defect chalcopyrite CdAl₂Te₄, temperature: 300
functional: Boltzmann equation in PET-MAD, on a structure that the potential relaxed and DFT didn't
average lattice thermal conductivity at 300 K from the Boltzmann transport equation with a machine-learned potential: 3.76 W/(m K)
maximum directional lattice thermal conductivity κ_lat at T = 300 K (BTE with MLIP force constants): 4.07 W/(m K)
lowest principal lattice thermal conductivity (LTC) at 300 K from a phonon BTE calculation with a machine learning potential (MLP): 3.61 W/(m K)
κL anisotropy (max/min) at 300 K from the phonon BTE with an ML potential: 1.13
isotropic average of κl at 300 K in the absence of isotopic disorder (MLFF-based Boltzmann transport calculation): 3.83 W/(m K)
mean relative phonon linewidth at 300 K (BTE, machine-learning potential): 0.90 %

Li₅V₃O₈ [No. 12]
functional: r²SCAN+U
maximum on-site magnetic moment: 1.33 μ_B
volume magnetization μ0M: 0.00 T
energy of the lowest non-ferromagnetic order relative to the ferromagnetic state: -16 meV per magnetic atom

Hf3NbN4 [Pm-3m]
functional: r2SCAN
bulk elastic modulus: 291 GPa

Mn₂FeAg₃ [No. 129]
functional: phonons alone in PBEsol, with the spins held in order, at 300 K
remark: relaxed again to a c axis 8% shorter than its try's
phonon-limited electrical resistivity at 300 K: 51.72 μΩ-cm
phonon-limited electron mean free path at 300 K: 6.2 nm

low-temperature 2H-BaMnO₃
functional: r²SCAN+U
heat of formation: -2.54 eV/atom

LaFe₆Ni₂TlSb₂₄ [No. 148]
functional: r2SCAN
heat of formation: -0.10 eV/atom

(101) Zr₆S surface [No. 22]
functional: r2SCAN
workfunction: 3.63 eV

V₃Co₂PN [No. 227]
functional: PBEsol
volumetric mass density: 7.33 g/cm^3
energy above the convex hull of competing phases: 6 meV atom⁻¹
density of states at the Fermi level: 0.80 per eV per atom